[LDA] calcium gallium germanide (Ca3Ga2Ge2) in Immm, No. 71 (remark: doubtful: it includes the strain energy of another functional's geometry): enthalpy of formation = -0.66 eV per atom
[r2SCAN] CaZn2TeO6 in R3, No. 146: theoretical width of the largest electronic gap close to E_F = 2.736 eV, theoretical E_LUMO − E_HOMO = 2.736 eV
[r2SCAN] gallium aluminum antimonide (Ga2AlSb3) in Pmm2, No. 25, Cd substitutional on Ga (Cd_Ga) (site 2 of 3), on 1 of 8 sublattice sites: energy of substitution = 0.75 eV
[HSEsol] magnesium silver fluoride (Mg2AgF5) in Cmcm, No. 63: theoretical width of the largest electronic gap close to E_F = 4.145 eV, theoretical E_LUMO − E_HOMO = 4.145 eV
[PET-OMat-S (machine-learned potential)] yttrium manganese gallium carbide (YMn2Ga2C) in P4/mmm, No. 123, neutral vacancy on the Mn sublattice (V_Mn), 24-site supercell, all Δμ = 0 relative to the elemental phases: formation energy = 2.09 eV
[HSE06] TaRuCoZn intermetallic in F-43m, No. 216, (110)-oriented surface, 12.7 Å slab: theoretical electronic band gap = 0.00 eV
[r2SCAN] Ag5Hg4P8Cl5 in C2/m, No. 12, neutral vacancy on the P sublattice (V_P) (next to 1 Ag, 2 Hg and 1 P), 44 atoms per supercell: avg. 1NN radial relaxation around the defect (+ outward, − inward) = -0.089 Å, maximum host-atom displacement = 0.694 Å
[HSE06] Pd2In3 intermetallic in P-3m1, No. 164: near-Fermi-level density of states (DOS, window half-width ≈ 0.4 eV) = 0.225 states/eV per atom
[SevenNet-0 (machine-learned potential)] ordered Si0.5Sn0.5 in Pmm2, No. 25, neutral vacancy on the Si sublattice (V_Si) (site 6 of 6), 24-atom supercell, Si-rich conditions (remark: doubtful: it relaxed to a cell whose proportions differ from the given one's by over 8%): formation energy = 2.22 eV
[HISS] magnesium scandium nitride (MgSc5N6) in C2/m, No. 12: theoretical electronic band gap = 0.00 eV
[LDA] MgAu2Sn intermetallic in P4/mmm, No. 123, neutral B interstitial (B_i), 32 atoms per supercell: near-Fermi-level density of states (DOS, window half-width ≈ 0.4 eV) = 0.319 states/eV per atom
[HSE06] titanium platinum carbide (Ti3PtC2) in P63/mmc, No. 194: near-Fermi-level density of states (DOS, window half-width ≈ 0.4 eV) = 0.403 states/eV per atom
[r2SCAN] calcium silver germanide (Ca3Ag2Ge4) in C2/m, No. 12: theoretical electronic band gap = 0.00 eV
[LAK] Hf2Mo2C3Si in P3m1, No. 156, Fe substitutional on Mo (Fe_Mo) (site 3 of 4), Fe doping level: 25%: near-Fermi-level density of states (DOS, window half-width ≈ 0.4 eV) = 0.388 states/eV per atom
[HSE06] magnesium platinum phosphide (MgPt5P) in P4/mmm, No. 123, S substitutional on P (S_P), on 1 of 4 sublattice sites: near-Fermi-level density of states (DOS, window half-width ≈ 0.4 eV) = 0.271 states/eV per atom
[PBEsol] GaAl5N4P2 in Cm, neutral Al-on-P antisite (site 2 of 2), 24-atom cell: theoretical E_LUMO − E_HOMO = 0.000 eV
[PBEsol+DMFT] TiCuNiAl intermetallic in F-43m, No. 216: maximum dynamically screened moment of a d shell in the paramagnetic state = 0.106 μ_B, largest instantaneous d-electron local moment = 1.636 μ_B, QP mass enhancement = 1.199
[LDA] pyrite iridium dioxide, N substitutional on O (N_O), on 1 of 16 sublattice sites (remark: doubtful: it includes the strain energy of another functional's geometry): energy of substitution = 1.85 eV
[HSE12s] barium tin telluride (BaSn2Te3) in P-1, No. 2: theoretical electronic band gap = 0.95 eV
[AM05] Rb2PdH6 in Fm-3m: theoretical width of the largest electronic gap close to E_F = 3.559 eV, theoretical E_LUMO − E_HOMO = 3.559 eV
[PET-OMat-S (machine-learned potential)] U2Ir2Sn intermetallic in P4/mbm, No. 127: mean atomic volume = 20.9 Å³ per atom
[r2SCAN] Co4Ni intermetallic in Immm, No. 71, (010)-oriented surface, 7.0 Å slab: net magnetic moment μ = 1.64 μB per atom
[LDA] TiSnSi2O8 in Pmmm, No. 47: theoretical electronic band gap = 1.22 eV
[PBEsol] Mo2CoNi intermetallic in P4/mmm, No. 123, neutral vacancy on the Ni sublattice (V_Ni), 32 atoms per supercell: near-Fermi-level density of states (DOS, window half-width ≈ 0.4 eV) = 0.923 states/eV per atom, spin polarization near the Fermi level = 2.39 %, net spin magnetization integrated over the cell = 1.657 μ_B, maximum site-projected spin moment = 0.234 μ_B